According to BSE on r²SCAN, calcite-type magnesium carbonate has a linear dichroism of the C K edge of 26.80 Mb and a depth of the C K edge's first peak under the conduction band by the Bethe-Salpeter equation of 6.3 eV.
According to BSE on r²SCAN, silicon dicarbodiimide in #224 has a linear dichroism of the C K edge of 0.00 Mb and a depth of the C K edge's first peak under the conduction band by the Bethe-Salpeter equation of 4.9 eV.